Calculated properties

one Au atom on free-standing monolayer 1T-HfSe2 with one Se vacancy in the upper face, where it lands from above, in a periodic sheet of 47 atoms | r2SCAN+rVV10 (remark: the spin state depends on the k-mesh) | highest filled level relative to the vacuum (on the atom's side): -4.96 eV | lowest empty level relative to the vacuum (on the atom's side): -4.83 eV
lone potassium atom on a free-standing one-layer 1H-MoTe2 membrane with one missing Te atom in the top face, adsorbed from above, 62-atom sheet supercell | HSE06+rVV10 on r2SCAN+rVV10 geometries | highest filled level relative to the vacuum (on the atom's side): -4.70 eV | lowest empty level relative to the vacuum (on the atom's side): -3.50 eV
single K atom on freestanding 1T-PtS2 monolayer with two S vacancies at nearest sites on opposite faces, initial adsorption site, periodic layer of 46 atoms per supercell | HSE06+rVV10 on r2SCAN+rVV10 geometries | highest filled level relative to the vacuum (on the atom's side): -5.16 eV | lowest empty level relative to the vacuum (on the atom's side): -3.97 eV
one Li atom on free-standing monolayer h-BN with a six-atom hole (one ring) whose 6 rim atoms each carry one H, initial adsorption site, periodic layer of 72 atoms per supercell | HSE06+rVV10 on r2SCAN+rVV10 geometries | highest filled level relative to the vacuum (on the atom's side): -2.93 eV | lowest empty level relative to the vacuum (on the atom's side): -1.79 eV
one Cr atom on free-standing monolayer 1T-PtSe2 with one Se vacancy in the upper face, where it lands from above, in a periodic sheet of 47 atoms | r2SCAN+rVV10 | highest filled level relative to the vacuum (on the atom's side): -5.32 eV | lowest empty level relative to the vacuum (on the atom's side): -5.21 eV
one Ni atom on free-standing monolayer h-BN with a single N vacancy, where it lands from above, in a periodic sheet of 71 atoms | HSE06+rVV10 on r2SCAN+rVV10 geometries | highest filled level relative to the vacuum (on the atom's side): -3.78 eV | lowest empty level relative to the vacuum (on the atom's side): -2.31 eV
one Ir atom on free-standing monolayer 1H-WSe2 with O in place of one Se of the upper face, where it lands from above, in a periodic sheet of 81 atoms | r2SCAN+rVV10 | highest filled level relative to the vacuum (on the atom's side): -5.03 eV | lowest empty level relative to the vacuum (on the atom's side): -4.33 eV
one Cu atom on free-standing monolayer 1H-MoSe2 with two Se vacancies, one in each face and as close as they can be, where it lands, in a periodic sheet of 79 atoms | r2SCAN+rVV10 | highest filled level relative to the vacuum (on the atom's side): -4.82 eV | lowest empty level relative to the vacuum (on the atom's side): -4.26 eV
one Ca atom on free-standing monolayer h-BN with a six-atom hole (one ring) whose 6 rim atoms each carry one H, where it lands, in a periodic sheet of 72 atoms | r2SCAN+rVV10 | highest filled level relative to the vacuum (on the atom's side): -3.43 eV | lowest empty level relative to the vacuum (on the atom's side): -2.01 eV
Ta single atom on pristine 2D hexagonal bilayer SiO2, free-standing, initial adsorption site, periodic layer of 84 atoms per supercell | HSE06+rVV10 on r2SCAN+rVV10 geometries | highest filled level relative to the vacuum (on the atom's side): -4.35 eV | lowest empty level relative to the vacuum (on the atom's side): -2.58 eV
single K atom on freestanding 1T-ZrS2 monolayer with two S vacancies at nearest sites on opposite faces, initial adsorption site, periodic layer of 46 atoms per supercell | r2SCAN+rVV10 (remark: the spin state depends on the k-mesh) | highest filled level relative to the vacuum (on the atom's side): -4.15 eV | lowest empty level relative to the vacuum (on the atom's side): -4.02 eV
Ag single atom + V_S(top) in free-standing 1T-PtS2 monolayer, adsorbed from above, 47-atom sheet supercell | r2SCAN+rVV10 | highest filled level relative to the vacuum (on the atom's side): -5.15 eV | lowest empty level relative to the vacuum (on the atom's side): -4.86 eV